DFT results

| Formula | Space group | System | experiment | Method | Remark | Result |
|---|---|---|---|---|---|---|
| ilmenite-type AsLiO3 | - | temperature: 300 | - | Boltzmann equation in the hybrid HSE06+D3 | - | mean phonon thermal conductivity at room temperature from Boltzmann transport with the HSE06 hybrid functional 25.22 W/(m K); min. principal κL (300 K, BTE, HSE06) 9.44 W/(m K); κL,max/κL,min at room temperature (HSE06, BTE) 3.51; average phonon linewidth-to-frequency ratio at room temperature from the Boltzmann transport equation with HSE06 1.33 %; κC/(κP + κC) at room temperature (phonon BTE, HSE06) 1.56 % |
| FOTm | P21/c | - | - | DFT (r2SCAN) | 4f moments left out | magnetic moment 0.00 μB/atom |
| half-Heusler NiSnTi(110) | - | spin-paired calculation | - | r2SCAN+rVV10 | - | surface energy σ 2.27 J m⁻² |
| InTi2Zn | P4/mmm | - | - | DFT (r2SCAN) | - | density ρ 6.60 g/cm³; energy above the convex hull of competing phases -14 meV atom⁻¹; E_coh 3.59 eV per atom; density of states at the Fermi energy 0.26 per eV per atom |
| HfMgN2 | R-3m | - | - | r2SCAN+rVV10 | - | density ρ 8.60 g/cm³; energy above the convex hull of competing phases 13 meV atom⁻¹; E_coh 6.25 eV per atom |
| CNZr4 | C2/m | - | - | DFT (r2SCAN) | - | E_f -1.02 eV per atom |
| CdI2-type GeI2 | P-3m1 | - | formation enthalpy = -92 kJ/mol (298 K) | r2SCAN+rVV10 | - | E_f -0.31 eV per atom |
| half-Heusler MnPtSn | - | - | - | r2SCAN, from the optical spectrum | - | free-carrier plasma frequency ωp 6.36 eV |